SiP$_2$O$_6$F$_2$ (P$\bar{3}$), biaxial ε$_∥$ = +1.5%, (0001) plane
functional: rev-vdW-DF2
remark: doubtful
harmonic mean of the directional hole effective masses: 2.676 m_e

NiAs-type magnesium telluride (P6$_3$/mmc), +1% [1$\bar{1}$00] uniaxial strain, lateral dimensions fixed
functional: DFT-LDA
conduction-band effective mass: 0.26 m_e